DFT results

Cl1 O4 Sb2 Y1 (P4/mmm, No. 123) by MACE-MPA-0 (machine-learned potential) (remark: without LO-TO splitting) -> top zone-centre optical mode 533 cm^-1
Ga4AlN2As3 (Imm2) by PET-MAD-S 1.6 (machine-learned potential) -> ΔE_f -0.37 eV/atom